DFT results

compound	symmetry	functional	energy relative to the P41212 structure [meV/atom]
stishovite (O₂Si)	P4₂/mnm	GGA-PBE	193.4
CO2	P6222	GGA-PBE	235.8